CH2CCHCCH* + O* → CHCCHCCH* + OH* on Mo(110)
functional: rev-vdW-DF2
length of the breaking C-H bond in the transition state: 1.52 Å
d(H–O) at the transition state for the incipient bond: 1.23 Å
absolute value of the transition-state imaginary frequency, frozen slab: 1447 1/cm
net charge on the adsorbate at the saddle point (Bader partitioning): -3.08 e
ZPE correction to Ea,fwd: -0.15 eV

monoclinic HfO2 (P2_1/c, no. 14), C_i defect, net magnetization 1 μB (q = +3), 0 μB (q = +2), metastable geometry for q = +3
functional: HISS
remark: one charge is never the lowest (negative U)
mass-weighted structural difference ΔQ = (Σ mi ΔR_i²)^½ between charge states +3 and +2: 3.08 amu^½ Å
largest atomic displacement between the +3 and +2 charge states: 0.20 Å

pristine TiN(100), Ta atom (bonded to 5 Cl, and to N of the surface) of intact adsorbed TaCl5, coverage 0.86 × 10¹⁴ cm⁻²
functional: r2SCAN on r2SCAN+rVV10 geometries
ground-state QTAIM charge of Ta: 2.15 e
Bader atomic charge q(Ta) in the core-hole final state, hole charge counted: 1.64 e
ΔN_Bader of the adsorbate (core-hole state minus ground state, overestimates charge transfer): 1.29

ordered Sc0.125Al0.875N (Cm, no. 8), Zn_Sc defect, chemically ordered alloy
functional: DFT-HSE06
remark: not checked against measurements
PL FWHM (300 K, electron capture, initial charge 0): 0.55 eV

gas-phase reaction [InH2Br]2 → 2 InH2Br
functional: ωB97M(2)//PBE0-D3(BJ)
remark: not checked against measurements
dissociation enthalpy at 298 K: 122.7 kJ/mol

orthorhombic Hf0.5Zr0.5O2 between W(001) electrodes with 6.0 more O per nm², O atom (bonded to 2 W at 2.03 to 2.17 Å and 2 Zr at 2.13 to 2.20 Å; 2.4 Å from the defect's centre; 1.5 Å outside the electrode's outer plane that the polarization points towards) at interstitial H (0.4 Å outside the electrode's outer plane that the polarization points towards) in a stack
functional: r2SCAN ΔSCF
remark: atoms' shifts narrowly missed their lab check; one small model of the interface; the stack has a lower, rebuilt form
O 1s core-level shift (CLS) referenced to the same atom in the defect-free cell: -0.17 eV

reactant complex of the gas-phase abstraction Rh(C2H4)2(acac) + H → Rh(CH3C(O)CHC(CH2)O)(C2H4)2 + H2, doublet; acac: acetylacetonate
functional: r2SCAN-D4//ωB97X-D3(BJ)
remark: not checked against measurements
H_rel (298 K, separated reactants as zero): -122.4 kJ/mol

wurtzite GaN with 4.17% B on the cation sublattice, (0001)-oriented film at +1% biaxial strain, single Ga46B2N48 special quasirandom structure
functional: DFT-r2SCAN
remark: not checked against measurements
a: 3.189 Å
lattice parameter c: 5.120 Å

IrF6(ads) on Al-precovered Ir(111) with an Al areal density of 11.6 × 10^14 cm⁻², surface cell area 1.03 nm²
functional: RPBE//rev-vdW-DF2
remark: the same calculation in rev-vdW-DF2 missed its lab check on clean surfaces; the surface itself rearranges; an adsorbed state may be short-lived; it may split as it lands; the search may have missed a lower arrangement of the layer
chemisorption or physisorption energy (negative if bound): -5.66 eV

Ru (P6_3/mmc, no. 194), Si diffusing by the vacancy mechanism, on the Ru sublattice, in a pair with one Ru vacancy
functional: RPBE on r2SCAN geometries
remark: the same calculation in r2SCAN missed its lab check on differences between solutes
intrinsic diffusion activation energy (equilibrium vacancies): 3.94 eV
Q at fixed vacancy concentration: 1.30 eV

β-Si3N4(0001) surface with 6.0 NH2 and 6.0 NH groups per nm², N atom (in C4H11NSi; bonded to 2 C and Si) of the adsorbed product of the step N-SiH2(NEt2)* + H → N-SiH2(NEtCHMe)* + H2 (earlier: SiH2(NEt2)2 binds at N-H and loses NEt2 as HNEt2), coverage 0.67 × 10¹⁴ cm⁻²
functional: r2SCAN on r2SCAN+rVV10 geometries
remark: the product may have lower forms
ground-state QTAIM charge of N: -1.58 e
Bader atomic charge q(N) in the core-hole final state, hole charge counted: -1.36 e
N atomic spin moment (ground state): 0.11 Bohr magnetons
local spin moment of N in the presence of the core hole: 0.06 Bohr magnetons
ΔN_Bader of the adsorbate (core-hole state minus ground state, overestimates charge transfer): 0.12

low-density amorphous structure of InGaZnO4 at 5.24 grams per cubic centimetre, O atom (bonded to 2 Ga and 1 Zn at 1.83 to 1.89 Å), quenched structure 6, no defects
functional: LAK on r2SCAN geometries
remark: such values missed their lab check; a learned potential made the glass
nuclear quadrupole coupling constant C_Q of ¹⁷O: 5.23 MHz